Computed values

compound, symmetry, case, functional, remark, result
wurtzite GaN, P63mc, Ca on Ga's site next to Ge on Ga's site, r²SCAN, -, E_bind (energy cost of separating the pair) for Ca_Ga^{0} + Ge_Ga^{1+} -> (Ca_Ga–Ge_Ga)^{1+} 0.24 eV; E_bind (energy cost of separating the pair) for Ca_Ga^{1-} + Ge_Ga^{1+} -> (Ca_Ga–Ge_Ga)^{0} 0.54 eV
ZnTe, -, complex formed by chlorine on the tellurium site and phosphorus on the tellurium site, HSE06, the host may rearrange around Cl_Te–P_Te(-2); the host may rearrange around Cl_Te(-1), E_bind (energy cost of separating the pair) for Cl_Te^{1-} + P_Te^{1-} -> (Cl_Te–P_Te)^{2-} -0.12 eV
4H-SiC, -, complex formed by a silicon antisite on the carbon site and titanium on the silicon site, HSE06, -, E_bind (energy cost of separating the pair) for Fermi energy at the valence band edge 1.31 eV; E_bind (energy cost of separating the pair) for Fermi energy at mid-gap 0.38 eV; E_bind (energy cost of separating the pair) for Fermi energy at the conduction band edge 0.47 eV; E_bind (energy cost of separating the pair) for neutral pair from neutral constituents 0.38 eV
sapphire (Al2O3), -, complex formed by lanthanum on the aluminum site and zinc on the aluminum site, PBE0, La_Al–Zn_Al(+3) may not be converged; the host may rearrange around La_Al–Zn_Al(+3), E_bind (energy cost of separating the pair) for La_Al^{2+} + Zn_Al^{1+} -> (La_Al–Zn_Al)^{3+} 0.22 eV
AlN, -, complex formed by carbon on the nitrogen site and carbon on the nitrogen site, HSE06, -, E_bind (energy cost of separating the pair) for Fermi energy at mid-gap -0.57 eV; E_bind (energy cost of separating the pair) for Fermi energy at the conduction band edge -0.57 eV; E_bind (energy cost of separating the pair) for neutral pair from neutral constituents 0.60 eV
baddeleyite (ZrO2), -, complex formed by magnesium on the zirconium site and scandium on the zirconium site, r²SCAN, -, E_bind (energy cost of separating the pair) for Mg_Zr^{0} + Sc_Zr^{1-} -> (Mg_Zr–Sc_Zr)^{1-} 0.24 eV; E_bind (energy cost of separating the pair) for Mg_Zr^{2-} + Sc_Zr^{1-} -> (Mg_Zr–Sc_Zr)^{3-} -0.30 eV
zinc-blende SiGe, F-43m, "B on Ge's site next to Sb on Si's site, an ordered alloy", HSE06, -, E_bind (energy cost of separating the pair) for Fermi energy at the valence band edge 0.47 eV; E_bind (energy cost of separating the pair) for Fermi energy at mid-gap 0.47 eV; E_bind (energy cost of separating the pair) for Fermi energy at the conduction band edge 0.47 eV; E_bind (energy cost of separating the pair) for neutral pair from neutral constituents 1.57 eV
GaAs, -, complex formed by a gallium antisite on the arsenic site and tin on the gallium site, HSE06, Ga_As–Sn_Ga(+1) can rearrange into a lower defect, E_bind (energy cost of separating the pair) for Ga_As^{0} + Sn_Ga^{1+} -> (Ga_As–Sn_Ga)^{1+} 0.49 eV